Simulation summary

| Compound | Space group | Functional | Result |
|---|---|---|---|
| Ba2CdZn | Fm-3m | r2SCAN+rVV10 | energy above competing phases 25 meV/atom |
| BaBiCl | I4/mmm | r2SCAN+rVV10 | energy above competing phases 15 meV/atom; states at Fermi level 0.07 per eV per atom |
| Ca<sub>3</sub>PbSn<sub>2</sub> | Cmcm | r2SCAN meta-GGA | energy above competing phases 2 meV/atom; cohesive energy 3.31 eV/atom |
| Y<sub>2</sub>Zr<sub>3</sub>O<sub>9</sub> | P1 | r2SCAN meta-GGA | energy above competing phases 41 meV/atom |
| Hg<sub>3</sub>HfCl<sub>6</sub> | P-1 | HSE06+D3 | energy above competing phases 19 meV/atom |
| Sr<sub>4</sub>Au<sub>3</sub> | I-43d | r2SCAN meta-GGA | energy above competing phases 22 meV/atom; states at Fermi level 0.55 per eV per atom |
| LuAcS3 | Pnma | r2SCAN meta-GGA | energy above competing phases 32 meV/atom |
| KLuZnS<sub>3</sub> | Cmcm | HSE06+D3 | energy above competing phases 41 meV/atom |
| RhPd3Be4 | Im-3m | r2SCAN meta-GGA | energy above competing phases -6 meV/atom; states at Fermi level 0.13 per eV per atom |
| LiCuAl<sub>5</sub> | P4/mmm | r2SCAN meta-GGA | energy above competing phases 40 meV/atom; states at Fermi level 0.30 per eV per atom |